Crystal, Space group, Functional, "Mixing enthalpy (reference states: C and Si, both in space group Fd-3m) [meV/atom]"
Si7C, P-43m, PET-OMat-S (machine-learned potential), 160.1